BaSrAu2Sb2 (P-3m1), 197Au Mössbauer spectrum by r2SCAN+rVV10 -> quadrupole splitting (Au) 4.38 mm/s, field gradient Vzz (Au) 41.3 ×10²¹ V/m², field gradient's asymmetry (Au) 0.00
SrIr2SiAs (I4mm), 193Ir Mössbauer spectrum by r²SCAN -> quadrupole splitting (Ir) 0.92 mm/s, field gradient Vzz (Ir) 5.92 ×10²¹ V/m², field gradient's asymmetry (Ir) 0.17